{"compound": "monoclinic Al7ScN8", "space_group": "Cm", "method": "DFT-r2SCAN", "formation energy [eV per atom]": -1.61}
{"compound": "LiPd", "space_group": "P-6m2", "method": "DFT-r2SCAN", "formation energy [eV per atom]": -0.41}
{"compound": "orthorhombic Ni2Y7Te2", "space_group": "Imm2", "method": "DFT-r2SCAN", "formation energy [eV per atom]": -0.74}
{"compound": "tetragonal Ga4MnZnSe8", "space_group": "P-4", "method": "r2SCAN+rVV10", "formation energy [eV per atom]": -0.77}
{"compound": "fcc Ag", "method": "DFT-r2SCAN", "formation energy [eV per atom]": 0.00}
{"compound": "La11Ni4Zn9", "space_group": "Cmmm", "method": "r2SCAN+rVV10", "formation energy [eV per atom]": -0.32}
{"compound": "triclinic CaAsP2", "space_group": "P-1", "method": "DFT-HSE06", "formation energy [eV per atom]": -0.67}
{"compound": "Mg2CdS3", "space_group": "Fdd2", "method": "r2SCAN+rVV10", "formation energy [eV per atom]": -1.36}